Calculated properties

DD-PBE0 on HSE06 geometries run on HfO2 in Pca21, Ta on Hf's site next to Zr on Hf's site, charge 0, spin 1/2, about C1 symmetry, nucleus: Hf with 7 O at 2.04 to 2.25 Å, 3.52 Å from the atom with the most spin (remark: hardly checked against measurements for such a metal; the electron may be partly the host's own; the isotropic part lacks core polarization) finished: ¹⁷⁷Hf Fermi contact hyperfine interaction = 10.4 MHz, dipolar ¹⁷⁷Hf hyperfine coupling constant T (A∥ = a_iso + 2T) = -0.30 MHz